Calculated properties

With MACE-MPA-0 (machine-learned potential), we obtain for Hf3Nb3Si2 [R32] (1/1 SL) a cell volume per atom of 17.5 A^3/atom. Calculations on MnNiN [P2/m] (1/1 SL) with SevenNet-0 (machine-learned potential) yield a cell volume per atom of 9.6 A^3/atom. Calculations on Cs2MoI3Br3 [P-3m1] (2 + 2 superlattice) with MS-PBEl yield a theoretical bandgap of 0.00 eV. With PET-OMat-S (machine-learned potential), we obtain for Zn4TeSSe2 [I-4] (1/1 SL) a formation energy of -0.65 eV per atom. With HSE, we obtain for Hf2CoNi [Amm2] a DOS near EF (about ±0.4 eV) of 0.518 states/eV per atom. With r²SCAN, we obtain for BeHgSiGeAs4 [I-4] (3/3 SL) a cell volume per atom of 21.9 A^3/atom. Calculations on Hf2Pd2Ni2ZnGa [P-4m2] (1 + 1 superlattice) with HSE (remark: doubtful: it includes the strain energy of another functional's geometry) yield a formation energy of -0.65 eV per atom. Calculations on LuSe [P63/mmc] with LDA yield a DOS near EF (about ±0.4 eV) of 0.367 states/eV per atom. Calculations on beta-MoGe2 [I4/mmm] with HSE yield a theoretical bandgap of 0.00 eV. When MoGe2 (phase not stated) is measured, the band gap is 0 eV (metallic, no gap). With GGA-PBEsol, we obtain for NbIrNi4 [F-43m] a cell volume per atom of 11.8 A^3/atom. Calculations on SnSiO4 [I-4m2] with HSE yield a calculated density of 5.298 g/cc, a mean distance to the closest neighbouring atom of 1.823 Å, a cell parameter a of 3.741 Å, a c-axis lattice parameter of 9.440 Å and an average distance d_avg from Si to the 6 nearest atoms of 1.836 Å. Calculations on Zn2C3 [C2/m] with LDA yield a harmonic average of the effective mass of holes over crystal directions of 0.519 mₑ.